Simulation summary

[r²SCAN+rVV10] Tl3TaS2 (P-6m2): width of the hyperbolic range of photon energy = 0.00 eV, chroma C* = 16, lightness L* = 80, redness a* = 3, yellowness b* = 15, least plasma energy over polarisations = 2.25 eV
[r²SCAN] Al3GaFe4 (No. 47): largest atomic moment = 2.51 μB, magnetisation = 0.00 T, size of the spin polarisation at Fermi level = 0.00 %
[HSE06] YTm3O6 (No. 206): volume = 14 Å³/atom
[r²SCAN] Lu4HfGe2O12 (C2/m), temperature: 300: lattice thermal conductivity in its best direction at 300 K by the Boltzmann equation in r2SCAN = 14.08 W/(m K), mean lattice thermal conductivity with one isotope of each element at 300 K by the Boltzmann equation in r2SCAN = 12.98 W/(m K), share of the heat-carrying phonons' scattering that is by four-phonon collisions at 300 K by the Boltzmann equation in r2SCAN = 3.1 %, free path beyond which half of the heat is carried at 300 K by the Boltzmann equation in r2SCAN = 94.5 nm, lattice thermal conductivity along a at 300 K by the Boltzmann equation in r2SCAN = 12.66 W/(m K), lattice thermal conductivity along b at 300 K by the Boltzmann equation in r2SCAN = 14.08 W/(m K)
[G₀W₀@r²SCAN] HgCs2SbCl6 (No. 225): narrowing of the bands at the Fermi level by G0W0 from r2SCAN = 1 %, occupied bandwidth by G0W0 from r2SCAN = 0.84 eV, quasiparticle weight Z at the Fermi level by G0W0 from r2SCAN = 0.65
[r²SCAN] ZnCdSb3As (No. 14), (100) slab: surface energy = 0.3 J/m2
[r²SCAN] Dy3PaNi4B16 (I-4m2) (remark: 4f moments left out): net moment = 0.0 μB/atom
[r²SCAN] Ni2Pr (No. 227): density = 8.88 g/cm³, energy above competing phases = 27 meV/atom, states at Fermi level = 0.42 per eV per atom